Calculated properties

At the r2SCAN level, FeCo₂ [Cmcm] shows a log-log slope of magnetic moment versus volume of 0.42 and a modulus of hydrostatic compression of 200 GPa.

According to r2SCAN, CoNiRhPt [I-4m2] has a log-log slope of magnetic moment versus volume of 0.48 and a modulus of hydrostatic compression of 229 GPa.

At the r2SCAN level, Mn2ZnN [Cmcm] shows a log-log slope of magnetic moment versus volume of 0.88 and a modulus of hydrostatic compression of 101 GPa.

According to r2SCAN, Gd₄MgIr [F-43m] has a log-log slope of magnetic moment versus volume of 0.09 and a modulus of hydrostatic compression of 55.5 GPa.

According to r2SCAN+rVV10, BaTi₄Se₈ [R-3m] has a log-log slope of magnetic moment versus volume of 2.62 and a modulus of hydrostatic compression of 34.7 GPa.

According to r2SCAN, CoNiPd4 [Cmmm] has a log-log slope of magnetic moment versus volume of 0.07 and a modulus of hydrostatic compression of 180 GPa.

At the r2SCAN level, CuCo₅S₈ [F-43m] shows a log-log slope of magnetic moment versus volume of 1.62 and a modulus of hydrostatic compression of 116 GPa.

At the r2SCAN level, CrRhPt₁₄ [P4/mmm] shows a log-log slope of magnetic moment versus volume of 6.15 and a modulus of hydrostatic compression of 255 GPa.